Computed values

r2SCAN+rVV10 run on NiAs-type zirconium monotelluride finished: mass density = 7.60 g/cm3, cohesive energy of the solid = 5.20 eV/atom, DOS at EF = 0.369 per eV per atom
r2SCAN meta-GGA run on orthorhombic As3PSi2Zn2 (No. 42) finished: mass density = 4.43 g/cm3, signed distance to the hull of all other phases (positive above) = 49 meV per atom, cohesive energy of the solid = 3.30 eV/atom
r2SCAN+U+rVV10 run on orthorhombic strontium nickel oxide SrNiO2 (No. 63) finished: mass density = 5.43 g/cm3, signed distance to the hull of all other phases (positive above) = 141 meV per atom
r2SCAN+rVV10 run on cubic cesium silver iodide Cs2AgI (No. 225) finished: mass density = 4.66 g/cm3, signed distance to the hull of all other phases (positive above) = 95 meV per atom, cohesive energy of the solid = 2.35 eV/atom